{"formula": "ordered Hf0.2Zr0.8N", "sg": "R-3m", "case": "+3% uniaxial strain along [0001]", "xc": "DFT-PBE", "lattice constant a [Å]": 3.210, "lattice constant c [Å]": 41.01, "density [g/cm³]": 8.350, "mean distance to the nearest neighbour [Å]": 2.291, "shortest distance from Hf to its first shell of neighbours [Å]": 2.263, "longest distance from Hf to its first shell of neighbours [Å]": 2.263}
{"formula": "tellurium", "sg": "P4/mmm", "xc": "DFT-PBEsol", "lattice constant a [Å]": 3.157, "lattice constant c [Å]": 3.136, "density [g/cm³]": 6.779, "mean distance to the nearest neighbour [Å]": 3.136, "observed": "Te (rhombohedral, P3121): density = 6.232 g/cm³"}